{"formula": "AlN (aluminium nitride)", "case": "hafnium–zirconium complex (HfAl–ZrAl), charge 0, spin 1, about Cs symmetry, nucleus: Al with 4 N at 1.82 to 1.90 Å, 3.22 Å from the atom with the most spin, mean of 2 alike", "xc": "HSE06", "remark": "the ground state is unsure; the isotropic part lacks core polarization", "isotropic ²⁷Al HFCC [MHz]": 14.9, "²⁷Al dipolar hyperfine coupling b (A∥ = a_iso + 2b) [MHz]": 0.99}